formula	space group	system	theory	remark	result
Fe2Ir3Zn (101)	P4/mmm, tetragonal	slab thickness = 7.8 Å	r2SCAN meta-GGA	doubtful	workfunction 4.4 eV
Ag2RhCl6	R-3, rhombohedral	neutral Rh vacancy, supercell of 36 atoms	rVV10	-	electronic DOS in a window of about ±0.4 eV centered on the Fermi energy 0.755 states/eV per atom
CrAlF6	R-3	(11-20) surface, 9.9 Å film	DFT (PBEsol)	-	maximum local spin moment 2.496 Bohr magnetons
Nb4W3Mo4 (110)	C2/m, monoclinic	slab thickness = 8.9 Å	HISS	-	calculated band gap 0.0 eV
Zn2Al3	P-3m1, trigonal	-	HSE06 hybrid DFT	-	electronic DOS in a window of about ±0.2 eV centered on the Fermi energy 0.328 states/eV per atom
ramsdellite-type titanium dioxide	-	P-for-Ti substitution, on 1 of 8 sublattice sites	HSE06 hybrid DFT	-	lattice parameter a 9.323 angstrom; unit-cell edge length b 2.950 angstrom; c-axis length 4.765 angstrom; average distance from the dopant site to its 6 nearest neighbors 1.724 angstrom; relative change in mean atomic volume -3.826 %
CrAl4	I4/m	(001) surface, 10.3 Å film	r2SCAN meta-GGA	doubtful	surface formation energy 1.4 J m-2
Sr2InRh3Sn4	P-4m2	neutral Sn vacancy (site 2 of 3), 30-atom cell	DFT (PBEsol)	-	electronic DOS in a window of about ±0.4 eV centered on the Fermi energy 0.609 states/eV per atom
Hf3Zn2Pb	P4/mmm, tetragonal	-	r2SCAN meta-GGA	-	V/N 20 Å3/atom
HfNiPdSn	F-43m, cubic	-	PET-OMat-S (machine-learned potential)	-	V/N 17 Å3/atom
Au3InAl (010)	P21/m, monoclinic	slab thickness = 6.4 Å	DFT-LDA	-	workfunction 4.7 eV
Fe2Ir5Ni2	-	(001) film, about 11 Å thick (on the ordered crystal's own axes), with Mn for the outermost Fe	PBEsol+DMFT	-	highest long-lived on-site d-electron moment in the paramagnetic (PM) phase 3.680 Bohr magnetons; maximum instantaneous local moment of a d shell 3.825 Bohr magnetons
Hf2NiCu3Al2 (11-20)	P3m1, trigonal	slab thickness = 10.4 Å	GAM	doubtful: it includes the strain energy of another functional's geometry	surface formation energy 2.2 J m-2
SrPtCuAl5	Imm2, orthorhombic	neutral antisite Al on the Pt sublattice, 32-atom host supercell, chemical potentials taken from the elemental phases	DFT (PBEsol)	-	ΔEf 2.9 eV
Ba2MgBi2	Cmc21, orthorhombic	As-for-Bi substitution (8-fold site), on 1 of 12 sublattice sites	DD-RSH-CAM	-	calculated maximum bandgap in the neighbourhood of the Fermi energy 1.035 eV; calculated ε(lowest unoccupied) − ε(highest occupied) 1.035 eV
Al4N2PAs	P3m1	(11-20) surface, 8.8 Å film	DFT (PBEsol)	-	surface formation energy 0.3 J m-2
V2CGe	R3m	(11-20) surface, 8.8 Å film	SevenNet-l3i5 (machine-learned potential)	-	surface formation energy 2.3 J m-2
Ag2SnSe3	Imm2	(010) surface, 6.3 Å film	DFT (PBEsol)	-	surface formation energy 0.2 J m-2
GaBNP	-	neutral Ga vacancy in a sheet, supercell of 32 atoms	r2SCAN meta-GGA	doubtful	total spin magnetic moment of the cell 1 Bohr magnetons
La2PdCu3Ge4	P-4m2, tetragonal	neutral antisite Cu on the La sublattice, supercell of 30 atoms	DFT (PBEsol)	-	electronic DOS in a window of about ±0.4 eV centered on the Fermi energy 0.449 states/eV per atom
Al2SiSe	I-42d	-	MS-PBEl	-	V/N 24 Å3/atom
KAgInCl6	C2	(100) surface, 3.5 Å film	DFT (PBEsol)	-	electronic DOS in a window of about ±0.2 eV centered on the Fermi energy 0.201 states/eV per atom
wurtzite-stannite Ag2ZnGeS4 (010)	-	slab thickness = 13.9 Å	r2SCAN+SOC	doubtful: it includes the strain energy of another functional's geometry	surface formation energy 0.2 J m-2
sodium ferrite (NaFeO2)	Pc, monoclinic	-	HSE06 hybrid DFT	-	lattice parameter a 5.697 angstrom; unit-cell edge length b 7.093 angstrom; c-axis length 5.400 angstrom
Sn3S4Se2	-	neutral Se vacancy in a sheet, supercell of 36 atoms	HSE12	doubtful	E_vac − E_VBM 4.9 eV
ordered GeSe0.5Te0.5	R3m, rhombohedral	isolated sheet, 2-layer	LDA+SOC	doubtful	workfunction 3.8 eV
Ta2W2O11	R-3m, rhombohedral	Hf-for-Ta substitution, on 1 of 4 sublattice sites	DD-r2SCANH	-	calculated maximum bandgap in the neighbourhood of the Fermi energy 4.084 eV; calculated ε(lowest unoccupied) − ε(highest occupied) 0.000 eV; total spin magnetic moment of the cell 1 Bohr magnetons; maximum local spin moment 0.344 Bohr magnetons
Ta2MoN3 (10-10)	P-62m, hexagonal	slab thickness = 13.4 Å	HSEsol	-	electronic DOS in a window of about ±0.2 eV centered on the Fermi energy 0.344 states/eV per atom
Cs4Cu2SbBi	Amm2, orthorhombic	Zn-for-Cu substitution, on 1 of 8 sublattice sites	r2SCAN+rVV10	-	substitution energy 0.2 eV
ZrTi2VS8	P-1	neutral Ti vacancy (site 1 of 2), 36-atom cell, from the pure elements	r2SCAN meta-GGA	-	ΔEf 6.5 eV
La2AgSi	P21/m	(010) surface, 8.8 Å film	mBEEF	-	electronic DOS in a window of about ±0.2 eV centered on the Fermi energy 0.952 states/eV per atom
ordered Cu3In0.5Ga0.5	P-6m2, hexagonal	neutral antisite In on the Cu sublattice (site 1 of 2), 24-atom host supercell, chemical potentials taken from the elemental phases	DFT (PBEsol)	-	ΔEf 0.9 eV